First-principles data

Compound	Case	Method	Remark	ν_imag of the transition state (lower bound) [1/cm]
OH-terminated a-SiO2, 4.1 OH/nm²	etch step (*O)SiF3 + HF(g) + NH3(g) → *OH + NH3(g) + SiF4(g) (HF breaking the last Si-O back bond, with NH3 as the proton's relay; once the site has reacted with 2 HF), at a site where one Si atom starts bonded to F at 1.57, F at 1.57, F at 1.57, O at 1.59 Å, 1.45 nm² cell	r2SCAN+rVV10	one patch of a glass that a learned potential made; one site of one small amorphous model; the saddle covers only a later part of the step; the saddle may be that of another motion; the surface is metastable, as it has a lower form	38